Sr2ScGaTe5 (Cmc21) by r2SCAN+rVV10 -> elastic constant C44 15.9 GPa, elastic constant C55 31.4 GPa, elastic constant C66 21.2 GPa
gallium(II) bromide (Pnna, no. 52) by r2SCAN+rVV10 -> elastic constant C11 28.1 GPa, elastic constant C12 8.6 GPa, elastic constant C13 8.5 GPa, elastic constant C22 24.0 GPa, elastic constant C23 7.5 GPa, elastic constant C33 24.9 GPa
ZnHf4N2S (P-6m2, no. 187) by DFT (r2SCAN) -> elastic constant C11 307 GPa, elastic constant C12 110 GPa, elastic constant C13 110 GPa, elastic constant C33 281 GPa, elastic constant C44 125 GPa
Hf2ZrSb (Cmcm, no. 63) by DFT (r2SCAN) -> elastic constant C11 139 GPa, elastic constant C12 79.5 GPa, elastic constant C13 103 GPa, elastic constant C22 212 GPa, elastic constant C23 82.4 GPa, elastic constant C33 141 GPa
ordered BeTe0.5S0.5 (I-42d, no. 122) by DFT (r2SCAN) -> elastic constant C11 127 GPa, elastic constant C12 47.6 GPa, elastic constant C13 49.3 GPa, elastic constant C33 128 GPa, elastic constant C44 67.9 GPa, elastic constant C66 66.3 GPa
Tl-2212 (Tl2212) by DFT (r2SCAN) -> elastic constant C11 174 GPa, elastic constant C12 68.9 GPa, elastic constant C13 55.1 GPa, elastic constant C33 143 GPa, elastic constant C44 40.9 GPa, elastic constant C66 66.9 GPa
CuMnInSe3 (Cm, no. 8) by r2SCAN+rVV10 -> elastic constant C44 22.7 GPa, elastic constant C55 19.9 GPa, elastic constant C66 14.3 GPa, elastic constant C15 -2.6 GPa, elastic constant C25 -6.5 GPa, elastic constant C35 9.0 GPa
bismuth trisulfide (R-3m, no. 166) by r2SCAN+rVV10 -> elastic constant C11 95.8 GPa, elastic constant C12 28.5 GPa, elastic constant C13 18.9 GPa, elastic constant C33 35.3 GPa, elastic constant C44 17.0 GPa, elastic constant C14 -8.7 GPa
Ca3Pd4Bi8 (Pbam, no. 55) by r2SCAN+rVV10 -> elastic constant C44 30.3 GPa, elastic constant C55 24.9 GPa, elastic constant C66 17.0 GPa
C12H7CuN6O2 (P21) by r2SCAN+rVV10 -> elastic constant C46 -1.5 GPa
Ba2CaSnTe4 (P2/m, no. 10) by r2SCAN+rVV10 -> elastic constant C46 13.4 GPa
Sm2Pd2Pb (P4/mbm) by DFT (r2SCAN) -> elastic constant C11 128 GPa, elastic constant C12 63.4 GPa, elastic constant C13 71.8 GPa, elastic constant C33 112 GPa, elastic constant C44 33.5 GPa, elastic constant C66 34.1 GPa
C3H4N4 (P-1, no. 2) by r2SCAN+rVV10 -> elastic constant C11 30.2 GPa, elastic constant C12 13.8 GPa, elastic constant C13 14.9 GPa, elastic constant C22 55.8 GPa, elastic constant C23 6.5 GPa, elastic constant C33 21.6 GPa
DyFe2Si2 (I4/mmm) by DFT (r2SCAN) -> elastic constant C11 194 GPa, elastic constant C12 113 GPa, elastic constant C13 83.0 GPa, elastic constant C33 250 GPa, elastic constant C44 78.6 GPa, elastic constant C66 103 GPa
C8H10FeO4 (P-1, no. 2) by r2SCAN+rVV10 -> elastic constant C24 1.6 GPa, elastic constant C25 -0.2 GPa, elastic constant C26 -2.9 GPa, elastic constant C34 0.8 GPa, elastic constant C35 -8.6 GPa, elastic constant C36 -1.4 GPa
Ba2Cu2HfSe5 (C2/m, no. 12) by r2SCAN+rVV10 -> elastic constant C11 77.2 GPa, elastic constant C12 39.4 GPa, elastic constant C13 42.7 GPa, elastic constant C22 115 GPa, elastic constant C23 23.6 GPa, elastic constant C33 80.7 GPa
CaCu8P4 (I4/m, no. 87) by DFT (r2SCAN) (remark: elastically unstable) -> elastic constant C16 -11.9 GPa
Y2ScCrS6 (P21/c) by DFT (r2SCAN) -> elastic constant C44 52.8 GPa, elastic constant C55 28.4 GPa, elastic constant C66 57.3 GPa, elastic constant C15 -0.2 GPa, elastic constant C25 2.3 GPa, elastic constant C35 -1.8 GPa
Ca3Ni4As4 (Immm, no. 71) by DFT (r2SCAN) -> elastic constant C11 200 GPa, elastic constant C12 34.0 GPa, elastic constant C13 77.1 GPa, elastic constant C22 130 GPa, elastic constant C23 59.6 GPa, elastic constant C33 166 GPa
Ir4ZnB3 (Pmmm) by DFT (r2SCAN) -> elastic constant C44 49.1 GPa, elastic constant C55 51.5 GPa, elastic constant C66 96.0 GPa
NiCuGa (Cm, no. 8) by DFT (r2SCAN) -> elastic constant C44 49.7 GPa, elastic constant C55 43.6 GPa, elastic constant C66 86.4 GPa, elastic constant C15 53.5 GPa, elastic constant C25 -36.9 GPa, elastic constant C35 -16.0 GPa
La2AlP3 (C2/c, no. 15) by DFT (r2SCAN) -> elastic constant C11 88.2 GPa, elastic constant C12 46.3 GPa, elastic constant C13 46.7 GPa, elastic constant C22 141 GPa, elastic constant C23 50.1 GPa, elastic constant C33 145 GPa
BaZnOSe (Cmcm, no. 63) by DFT (r2SCAN) -> elastic constant C11 121 GPa, elastic constant C12 49.6 GPa, elastic constant C13 16.9 GPa, elastic constant C22 84.5 GPa, elastic constant C23 27.7 GPa, elastic constant C33 138 GPa
HfZr2Rh (Cmcm, no. 63) by DFT (r2SCAN) -> elastic constant C11 167 GPa, elastic constant C12 90.0 GPa, elastic constant C13 90.5 GPa, elastic constant C22 131 GPa, elastic constant C23 98.2 GPa, elastic constant C33 169 GPa